Cu₂MgSnTe₄ (I-4) / DFT-r2SCAN / volume per atom 30 A^3/atom